Calculated properties

HSE06+D3(BJ) predicts that CdHgSb4S8 [C2/m, #12] has a B0 of 38 GPa.
PBEsol gives NaNCO [R3m, #160] (at 7.5 GPa) a computed direct band gap of 4.721 eV.
SevenNet-0 (machine-learned potential) gives Hg5SSeTe3 [Cm, #8] a Voigt–Reuss–Hill shear modulus of 8.07 GPa, an E_Hill of 22.47 GPa, a highest Γ-point phonon frequency of the simulation cell of 211.4 cm⁻¹, a VRH Poisson's ratio of 0.393, a polycrystalline longitudinal sound velocity of 2.482 km/s and a vt (polycrystal) of 1.044 km/s.
LDA predicts that K2CdBr4 [C2/m] (remark: doubtful: it relaxed to a cell whose proportions differ from the given one's by over 8%) has a direction-averaged hole mass mh (harmonic mean) of 1.098 m_0, a Voigt–Reuss–Hill shear modulus of 12.35 GPa, an E_Hill of 31.79 GPa, a VRH Poisson's ratio of 0.287, a polycrystalline longitudinal sound velocity of 3.142 km/s and a vt (polycrystal) of 1.718 km/s.
EAM (force field) gives Fe2Ni3Cu [P4/mmm, #123] a Voigt–Reuss–Hill shear modulus of 60.14 GPa, an E_Hill of 157.7 GPa, an elastic stiffness coefficient c11 of 258.4 GPa, an elastic stiffness coefficient c12 of 41.13 GPa, an elastic stiffness coefficient c13 of 120.3 GPa and an elastic stiffness coefficient c33 of 173.4 GPa.
SG4 predicts that Co2PtNiAlSi [I212121] (-1% biaxial strain in the (100) plane) has a DOS near EF (about ±0.4 eV) of 0.979 states/eV per atom, a strain energy Es of 2.259 meV/atom and an average in-plane stress (tensile positive) of -2.665 GPa.
HSE06 predicts that Al2BP3 [I-4m2] (+4.5% shear strain between [110] and [001]) has a computed band gap of 1.56 eV.
PET-OMat-S (machine-learned potential) gives LaRuGe2 [R-3m] (remark: without LO-TO splitting) a highest-frequency Γ mode without LO–TO splitting of 212 cm⁻¹.